Task: estimate the PBEsol result for Sc2Ge3 (space group Immm).
Answer: mean atomic volume 18.4 Å^3/atom

Task: estimate the PBEsol result for Ir4Rh5Ni (space group P4/mmm) (uniaxial strain ∥ [001]: -1.5%).
Answer: mean atomic volume 13.4 Å^3/atom

Task: estimate the PBEsol result for MnPd5Co6 (space group Cmmm).
Answer: mean atomic volume 12.5 Å^3/atom

Task: estimate the r2SCAN result for Hf2Pt2GaBi (space group Cm).
Answer: mean atomic volume 21.0 Å^3/atom